Relaxed structures from a DFT study of interstitial H near the interface of SiO2 on Si0.5Ge0.5(001) strained to Si

They can include metastable forms and reference structures, such as a clean host or a free molecule. Learned potentials proposed many of the starting structures, and made any amorphous part.

A periodic cell (Ge88H13O138Si178, charge -1), relaxed in HSE06:
417
Lattice="10.8886 10.8886 0 -10.8886 10.8886 0 0.5626 0.159 30.5215" pbc="T T T"
O -8.035 8.143 0.181
O 2.849 8.175 0.159
O -2.518 2.677 0.28
O -2.304 13.497 0.251
Si -3.775 12.715 0.36
Si 1.665 7.112 0.612
Si -6.957 9.303 0.636
Si 3.935 9.317 0.649
Si 4.41 15.052 0.628
Si 1.689 17.955 0.604
Si -9.568 12.097 0.709
Si 1.33 12.12 0.735
Si -6.505 15.064 0.673
Si -3.372 7.375 0.787
Si -1.799 9.204 0.793
Si 7.285 12.43 0.778
Si -3.38 18.212 0.791
Si -1.75 19.98 0.758
Si -1.448 3.792 0.863
Si -1.352 14.657 0.866
Si 2.784 5.433 1.887
Si 2.816 16.285 1.887
Si -2.574 5.513 2.021
Ge -5.26 8.242 1.956
Ge 5.621 8.211 1.954
Ge 0.096 8.276 1.964
Si -8.07 10.869 2.017
Si 2.812 10.866 2.032
Si -2.766 11.004 1.982
Si -2.561 16.351 2.009
Ge 0.127 19.102 1.978
Si 8.288 10.816 2.125
Ge -5.176 13.675 2.056
Ge 5.715 13.685 2.054
Ge 0.123 2.632 2.168
Ge 0.141 13.502 2.234
Ge -6.674 6.779 3.314
Ge 4.197 6.772 3.329
Si 1.54 4.087 3.395
Ge -1.171 6.813 3.443
Si -9.396 9.541 3.428
Si 1.48 9.546 3.443
Si -3.968 9.612 3.428
Ge -6.668 12.28 3.373
Ge 4.216 12.281 3.373
Si 1.567 14.961 3.415
Ge -1.181 17.665 3.442
Si -3.871 4.162 3.474
Si 6.883 9.545 3.482
Ge -1.326 12.127 3.518
Si -3.876 15.03 3.472
Ge 9.631 12.161 3.559
Ge -5.328 5.442 4.835
Ge 0.174 5.398 4.848
Si -8.013 8.174 4.756
Si -2.595 8.224 4.779
Si 2.869 8.182 4.763
Si -8.006 13.653 4.797
Si 2.9 13.653 4.822
Ge -5.323 16.323 4.829
Si -2.585 19.075 4.803
Si -2.569 2.767 4.856
Ge 0.12 10.825 4.906
Ge -5.344 10.885 4.857
Ge 5.541 10.897 4.868
Si -2.563 13.647 4.852
Ge 0.186 16.276 4.853
Ge 0.152 21.694 4.924
Ge -3.907 6.837 6.216
Ge 1.571 6.806 6.223
Si -6.728 9.519 6.213
Si 4.155 9.521 6.219
Ge -9.341 12.266 6.23
Ge -3.927 12.277 6.242
Ge 1.536 12.26 6.222
Si -6.693 14.98 6.231
Si 4.207 14.983 6.247
Ge -3.919 17.708 6.232
Ge 1.573 17.695 6.222
Si -1.225 4.075 6.252
Si -1.279 9.495 6.264
Ge 6.969 12.277 6.25
Si -1.226 14.955 6.25
Si -1.276 20.377 6.268
Si -2.584 5.415 7.617
Ge -5.317 8.215 7.629
Ge 0.141 8.17 7.631
Ge 5.571 8.218 7.633
Si -8.041 10.852 7.631
Si -2.598 10.867 7.646
Si 2.839 10.856 7.631
Ge -5.306 13.661 7.646
Si -2.579 16.295 7.621
Ge 0.146 19.055 7.636
Ge 0.151 2.743 7.661
Si 2.878 5.42 7.651
Si 8.297 10.864 7.651
Ge 0.154 13.632 7.662
Ge 5.591 13.662 7.657
Si 2.878 16.311 7.657
Si 1.548 4.075 9.048
Ge -1.239 6.773 9.032
Si -3.939 9.546 9.046
Si 1.51 9.52 9.036
Ge -6.706 12.254 9.015
Ge 4.181 12.254 9.015
Si -3.902 14.978 9.047
Ge -1.24 17.66 9.034
Si 1.513 20.412 9.037
Ge 4.204 6.816 9.066
Si 6.95 9.546 9.05
Ge -1.258 12.244 9.067
Ge 9.633 12.245 9.071
Si 1.548 14.965 9.05
Si 6.993 14.983 9.052
Ge 4.207 17.707 9.068
Si 2.883 2.745 10.449
Ge 0.152 5.387 10.448
Si -2.594 8.171 10.397
Si 8.296 8.171 10.399
Ge -5.331 10.896 10.443
Ge 5.558 10.897 10.445
Si 2.884 13.635 10.45
Ge 0.152 16.276 10.45
Si 2.845 8.211 10.457
Ge 0.14 10.841 10.464
Si -2.591 13.646 10.475
Si 8.3 13.648 10.479
Ge -5.275 16.307 10.463
Ge 5.613 16.307 10.465
Si 2.846 19.101 10.458
Ge 0.143 21.73 10.467
Si -1.29 9.486 11.808
Si 9.599 9.487 11.81
Si -6.725 9.583 11.847
Si 4.164 9.581 11.846
Ge 1.563 12.236 11.848
Si -1.226 4.075 11.875
Si 4.224 4.076 11.854
Ge -3.88 6.811 11.87
Ge 1.542 6.776 11.854
Ge -9.325 12.238 11.851
Ge -3.975 12.291 11.881
Ge 6.915 12.291 11.884
Si -1.229 14.963 11.872
Si 4.224 14.965 11.856
Ge -3.881 17.698 11.87
Ge 1.541 17.666 11.855
Ge 0.176 2.725 13.249
Ge 0.066 8.121 13.209
Ge -5.316 8.245 13.187
Ge 5.574 8.245 13.187
Si -2.661 10.802 13.173
Si 8.23 10.803 13.177
Ge 0.174 13.612 13.245
Ge 0.066 19.011 13.212
Si -2.543 5.415 13.287
Si 2.92 5.407 13.257
Si -8.021 10.888 13.325
Si 2.867 10.887 13.323
Si -2.544 16.303 13.287
Si 2.918 16.296 13.256
Ge -5.338 13.685 13.373
Ge 5.551 13.685 13.374
Ge -1.278 12.138 14.5
Ge 9.613 12.139 14.505
Si 1.593 4.062 14.638
Ge 4.264 6.855 14.625
Si 1.463 9.446 14.552
Si 1.591 14.949 14.634
Ge 4.261 17.744 14.623
Si 1.463 20.337 14.555
Si -3.98 9.536 14.653
Si 6.91 9.533 14.655
Si -3.871 15.035 14.732
Si 7.019 15.034 14.732
Ge -1.249 6.782 14.759
Ge -6.724 12.285 14.829
Ge 4.165 12.283 14.827
Ge -1.251 17.67 14.76
Si 0.052 10.723 15.858
Si 0.052 21.61 15.865
Si 2.802 8.171 15.972
Si -2.516 13.545 15.952
Si 8.372 13.546 15.955
Si 2.801 19.061 15.973
Ge 0.249 5.377 16.069
Ge -5.07 5.716 16.111
Ge 5.821 5.715 16.116
Si -2.64 8.237 16.074
Si 8.246 8.232 16.079
Ge 0.249 16.265 16.067
Si 3.009 2.994 16.221
Ge -5.268 10.879 16.17
Ge 5.62 10.876 16.169
Si 3.007 13.881 16.215
O 1.08 0.871 16.602
O 1.082 11.769 16.582
Si -0.809 3.608 17.226
Si -0.81 14.497 17.225
Si 4.232 4.602 17.349
Si 4.229 15.49 17.343
Si 1.83 6.573 17.381
Si -6.901 9.599 17.365
Si 3.987 9.598 17.366
Si 9.43 9.747 17.353
Si -1.457 9.751 17.351
Si -3.572 12.055 17.406
Si 7.316 12.05 17.406
Si 1.828 17.461 17.379
Si 0.799 2.006 17.722
O 2.289 2.66 17.711
Si 0.8 12.892 17.713
O 2.289 13.547 17.707
Ge -3.947 7.179 17.775
Ge 6.944 7.175 17.787
O 3.071 5.636 17.899
O -2.47 10.936 17.896
O 8.419 10.933 17.897
O 3.07 16.524 17.896
H -7.811 10.558 18.049
H 3.077 10.558 18.047
H -1.236 4.015 18.575
O -5.868 14.86 18.626
H -1.243 14.904 18.573
O 5.017 14.854 18.616
O 1.103 7.199 18.694
O -0.897 8.947 18.667
O -4.076 12.904 18.705
O 6.807 12.895 18.705
O 1.102 18.084 18.693
O -0.897 19.833 18.67
Si -5.546 8.55 18.902
Si 5.341 8.549 18.903
O 0.328 12.109 19.046
O 0.327 1.241 19.065
O -3.342 4.468 19.405
Si -0.251 7.666 19.427
Si -4.564 14.29 19.378
Si 6.321 14.287 19.369
O -3.34 15.361 19.427
Si -0.249 18.553 19.43
O -1.29 6.411 19.465
O -1.289 17.3 19.477
Si -2.869 6.015 19.643
O -4.948 9.843 19.739
O 5.943 9.841 19.74
Si -2.867 16.908 19.668
O -6.116 7.526 20.057
O 4.769 7.528 20.06
Si 0.045 1.251 20.65
Si 0.048 12.132 20.631
O 0.167 8.15 20.91
O -5.038 13.986 20.875
O 5.846 13.991 20.867
O 0.175 19.038 20.911
O -1.539 12.073 21
O 9.346 12.079 21.017
O 0.679 2.612 21.207
O -3.136 6.303 21.229
Si -5.232 10.404 21.236
Si 5.652 10.407 21.233
O 0.716 10.783 21.244
O 0.684 13.501 21.168
O -10.178 10.784 21.25
O -6.226 11.671 21.298
O 4.658 11.673 21.284
O -3.121 17.197 21.258
O -7.621 13.85 21.521
O 3.267 13.854 21.528
Si -6.298 7.667 21.664
Si 4.59 7.671 21.668
Si -6.163 13.226 21.741
Si 4.725 13.226 21.734
O -3.829 10.89 21.841
O 7.052 10.898 21.843
O 1.615 4.965 21.94
Si 0.06 9.441 21.875
O 1.604 15.859 21.912
Si 0.055 20.328 21.875
O 3.071 7.259 22.024
O 3.069 18.151 22.016
Si 1.802 3.346 22.094
O -5.933 9.197 22.067
O 4.95 9.203 22.067
O -1.518 9.714 22.126
O 9.362 9.707 22.113
Si -2.275 11.142 22.115
Si 8.607 11.136 22.12
Si 1.791 14.24 22.072
O -5.33 6.682 22.491
O 5.562 6.691 22.494
Si -3.841 6.094 22.676
Si -3.841 16.993 22.702
Si 2.347 16.96 22.835
Si 2.358 6.072 22.856
O -3.889 4.537 23.134
O -3.893 15.436 23.156
O 0.798 9.155 23.27
O -5.665 13.413 23.268
O 5.235 13.398 23.26
O 0.784 20.045 23.275
O 1.557 2.815 23.594
O 3.496 5.244 23.649
O -2.128 11.846 23.55
O 8.757 11.816 23.567
O 1.514 13.712 23.567
O 3.483 16.12 23.618
O -3.107 6.928 23.849
O 1.359 17.588 23.938
O -3.133 17.831 23.892
O 1.368 6.702 23.953
Si -4.673 14.377 24.113
Si 6.224 14.371 24.098
H 1.99 3.234 24.343
H 1.957 14.111 24.321
Si 0.694 8.076 24.464
Si 0.685 18.958 24.461
O -0.833 7.753 24.787
O -0.84 18.636 24.792
O -3.671 13.428 24.943
O 7.232 13.437 24.939
Si -2.782 12.08 25.001
Si 8.119 12.086 25.016
Si 3.94 5.104 25.186
Si -2.268 7.199 25.204
O -5.538 15.223 25.184
O 5.349 15.223 25.157
Si 3.925 15.969 25.153
Si -2.274 18.101 25.238
O -3.683 10.778 25.393
O 7.214 10.803 25.456
O 2.76 4.203 25.842
O 1.403 8.655 25.77
O 2.756 15.043 25.795
O 4.025 17.412 25.843
O 1.397 19.535 25.77
O 4.079 6.559 25.851
O -2.12 5.802 26.021
O -1.56 12.326 26.025
O 9.356 12.335 26.022
O -2.937 8.341 26.139
O -5.455 8.769 26.106
O -2.123 16.709 26.059
O 7.975 8.368 26.185
O 5.461 8.82 26.231
Si -4.028 9.517 26.363
Si 6.899 9.551 26.446
H -8.048 10.623 26.392
H 2.865 10.613 26.401
O 0.807 2.66 26.702
O 0.778 13.554 26.676
Si -6.332 7.639 26.887
Si 4.57 7.651 26.941
Si -8.72 9.443 26.945
Si 2.172 9.444 26.953
Si 2.053 14.437 27.119
Si -0.695 2.222 27.159
Si 2.082 3.546 27.157
Si -0.719 13.109 27.155
O -1.488 3.602 27.495
Si -1.874 5.182 27.498
O -7.606 8.401 27.534
O -1.501 14.493 27.499
Si -1.889 16.071 27.532
O 3.27 8.393 27.558
O -4.064 10.108 27.861
O 6.922 10.175 27.946
O -7.7 13.504 27.86
O 3.153 13.516 27.854
O 5.333 15.045 27.918
O -5.442 6.835 27.985
O 5.436 6.832 28.04
O -5.558 15.045 27.958
O 1.657 4.749 28.132
O 1.11 9.944 28.063
O 1.65 15.671 28.064
O 1.108 20.82 28.068
O -0.656 6.024 28.182
O -0.672 16.901 28.238
O -3.247 5.358 28.326
O -5.476 12.336 28.35
O 5.405 12.351 28.276
O -0.524 12.048 28.362
O 10.366 12.044 28.373
O -3.255 16.266 28.359
Si 4.602 13.727 28.531
Si -6.267 13.722 28.59
Si -4.838 16.337 28.64
Si 6.057 16.346 28.587
Si -4.738 11.039 28.999
Si 6.174 11.128 29.021
Si 0.611 5.532 29.076
Si 11.031 10.738 29.085
Si 0.152 10.756 29.088
Si 0.64 16.427 29.069
O -0.937 9.737 29.714
O 9.921 9.721 29.696
O 1.427 6.722 29.797
O -5.852 10.157 29.783
O 5.113 10.228 29.848
O 1.468 17.63 29.759
H -3.101 7.262 29.883
H -3.857 13.798 29.858
H -3.114 18.148 29.882
O -3.577 11.495 30.003
O 7.264 11.813 29.988
O 0.012 4.492 30.141
O -6.525 14.09 30.146
O 4.444 14.052 30.107
H 2.464 2.231 30.209
O 5.756 5.417 30.235
O 0.152 15.395 30.189
O 5.776 16.288 30.188
H 2.507 13.185 30.291
O -9.943 11.195 30.404
O 0.996 11.24 30.37
